InGaZnO₄ in a low-density amorphous state at 5.53 g/cm³, Ga atom (bonded to 5 O; 2.94 Å from the defect) at interstitial H (charge +1; as a hydroxyl; nearest metals In at 2.5 Å, Zn at 2.6 Å, Zn at 2.8 Å, Ga at 2.9 Å and Zn at 3.2 Å) by r2SCAN meta-GGA (remark: not checked against measurements; a learned potential made the glass; without the cell's charged background, about 0.2 eV higher per unit of positive charge; with the core hole its sign may differ) → initial-state Ga 1s core-level binding energy shift relative to the Ga average in the defect-free film 0.14 eV, Ga 1s BE shift (initial state only, same atom, defective minus pristine) -0.02 eV
amorphous ternary oxide containing gallium and zinc in a mole ratio of 5 to 1, Ga atom (bonded to 4 O; to 5 O without the defect; 2.32 Å from the defect) at an O vacancy holding two H (charge +2; as one H on metal and a hydroxyl; the missing O was bonded to 2 Ga and 2 Zn; nearest metals Ga at 1.8 Å, Zn at 2.2 Å, Ga at 2.3 Å, Zn at 2.5 Å and Ga at 3.2 Å) by r2SCAN meta-GGA (remark: not checked against measurements; a learned potential made the glass; without the cell's charged background, about 0.2 eV higher per unit of positive charge; with the core hole its sign may differ) → initial-state Ga 1s core-level binding energy shift relative to the Ga average in the defect-free film 0.63 eV, Ga 1s BE shift (initial state only, same atom, defective minus pristine) 0.66 eV
amorphous form of Ga₂O₃, Ga atom (bonded to 5 O; to 4 O without the defect; 3.55 Å from the defect) at an O vacancy holding one H (charge -1; as H on metal; the missing O was bonded to 3 Ga; nearest metals Ga at 1.3 Å, Ga at 1.6 Å, Ga at 2.6 Å, Ga at 3.5 Å and Ga at 3.5 Å) by r2SCAN meta-GGA (remark: not checked against measurements; a learned potential made the glass; metals trap two of the electrons, and in HSE06 such forms are almost never as stable as charge +1; without the cell's charged background, about 0.2 eV higher per unit of positive charge; with the core hole its sign may differ) → initial-state Ga 1s core-level binding energy shift relative to the Ga average in the defect-free film -0.10 eV, Ga 1s BE shift (initial state only, same atom, defective minus pristine) -0.62 eV
amorphous In-Ga-Zn oxide (In:Ga:Zn = 1:3:2), Ga atom (bonded to 4 O; 2.28 Å from the defect) at interstitial H (charge -1; as H on metal; nearest metals In at 1.7 Å, Zn at 1.9 Å, Ga at 2.3 Å, Ga at 2.9 Å and In at 3.3 Å) by r2SCAN meta-GGA (remark: not checked against measurements; a learned potential made the glass; usually not the lowest form at this charge; without the cell's charged background, about 0.2 eV higher per unit of positive charge; with the core hole its sign may differ) → initial-state Ga 1s core-level binding energy shift relative to the Ga average in the defect-free film 0.11 eV, Ga 1s BE shift (initial state only, same atom, defective minus pristine) -0.05 eV